| Compound | Case | Method | Remark | Optical mass for E ∥ a in the rigid-band model of the undoped crystal at matched electron density [mₑ] | b-axis optical mass m*_opt (undoped host, rigid bands, same electron concentration) [mₑ] | Optical mass m*_opt normal to the ab plane (undoped host, rigid bands, same electron concentration) [mₑ] |
|---|---|---|---|---|---|---|
| W-doped β-Ga₂O₃ (C2/m, 4.17% of Ga sites substituted, 1.6×10²¹ cm⁻³) | periodically repeated neutral dopants, site with 6 O neighbors and point symmetry m, r2SCAN lattice constants of the pristine host, no SOC | LAK on r²SCAN geometries | the same calculation in HSE06 missed its lab check; dopant states pin the Fermi level, so the carrier count is an estimate | 0.306 | 0.305 | 0.297 |